{"formula": "InGa2N3", "sg": "Cmc21", "xc": "r2SCAN", "calculated minimum direct band gap [eV]": 1.39}
{"formula": "Sr4Ta2O9", "sg": "P63/m", "observed": "Sr4Ta2O9 (cubic): band gap 4.81 eV (powder)", "xc": "r2SCAN", "calculated minimum direct band gap [eV]": 4.95, "calculated band gap including spin-orbit coupling [eV]": 4.85}